Compound; Symmetry; Theory; Result; experiment
BiCoSe2S; Pnma, No. 62; r2SCAN+rVV10; "ρ_calc 7.26 g/cc; cohesion energy 3.58 eV/atom"; -
davemaoite (CaSiO3); Pm-3m, No. 221; DFT-PBE; enthalpy of formation -2.77 eV/atom; CaSiO3 (β, P-1): formation enthalpy -1636.8 kJ/mol (298 K)
mercury nickel tungsten oxide Hg2NiWO6; R3, No. 146; r2SCAN+U; "ρ_calc 8.58 g/cc; E_hull (compound itself excluded from the hull) 231 meV/atom"; -
potassium sodium oxide K2Na8O5; C2/m, No. 12; DFT-r2SCAN; "ρ_calc 2.39 g/cc; E_hull (compound itself excluded from the hull) 35 meV/atom; cohesion energy 2.92 eV/atom"; -